Calculated properties

When substitutional Sb on the Al site in corundum (Al2O3) (charge -1, spin 1/2, about C3 symmetry, nucleus: Al with 6 O at 1.80 to 1.99 Å, 3.94 Å from the atom with the most spin, mean of 3 alike) is calculated with PBEsol on HSE06 geometries (remark: the isotropic part lacks core polarization), the a_iso(²⁷Al) is 4.42 MHz and the b(²⁷Al) = (A∥ − A_iso)/2 is 0.52 MHz.
We ran HSE06 on interstitial N in wurtzite AlN (space group P63mc) (charge +1, spin 1, about Cs symmetry, nucleus: Al with 4 N at 1.87 to 1.90 Å, 4.46 Å from the atom with the most spin, mean of 2 alike) (remark: the isotropic part lacks core polarization) and found that its a_iso(²⁷Al) is 2.93 MHz and its b(²⁷Al) = (A∥ − A_iso)/2 is 0.51 MHz.